{"compound": "amorphous In-Ga oxide (In:Ga = 1:2)", "system": "Ga atom (with a share of the trapped electrons; neighbours O at 1.89, 1.93 and 1.95 Å; nearest metal In at 2.71 Å; 1.59 Å from the defect) at an O vacancy (charge 0; the missing O was bonded to 1 In and 2 Ga; nearest metals Ga at 1.6 Å, In at 1.7 Å, Ga at 1.9 Å, Ga at 3.0 Å and Ga at 3.4 Å)", "method": "r²SCAN", "remark": "a learned potential made the glass", "s-electron gain inside the atomic sphere vs. the same atom with no defect": 0.10}
{"compound": "a-InGaZnO₄ at a low density of 4.75 g/cm³", "system": "In atom (with a share of the trapped electrons; neighbours O at 2.12, 2.17 and 2.22 Å; H at 2.22 Å; nearest metal In at 2.92 Å; 1.65 Å from the defect) at an O vacancy holding one H (charge -1; as H on metal; the missing O was bonded to 3 In; nearest metals In at 1.7 Å, In at 1.7 Å, In at 2.2 Å, Zn at 3.1 Å and Zn at 3.3 Å)", "method": "r²SCAN", "remark": "a learned potential made the glass; it may ionize in a larger cell; metals trap two of the electrons, and in HSE06 such forms are almost never as stable as charge +1", "s-electron gain inside the atomic sphere vs. the same atom with no defect": 0.13}